Q: What does r²SCAN give for the (001) facet of tetragonal LaIrGe3 in I4mm, #107 (top layer half a plane of Ge, then 2 Ge and, on the other side, top layer half a plane of Ge, then La)?
A: The average surface energy of the two slab faces is 1.55 J/m^2 and the half the trace of the mean surface stress tensor (tensile positive) is 1.4 N/m.

Task: estimate the r²SCAN result for the (011) facet of orthorhombic La2YRhAl3Si2 in Amm2, #38 (top layer half a plane of Al, then LaRhAl and, on the other side, top layer half a plane of Al, then Si and La).
Answer: average surface energy of the two slab faces 1.19 J/m^2 and half the trace of the mean surface stress tensor (tensile positive) 1.7 N/m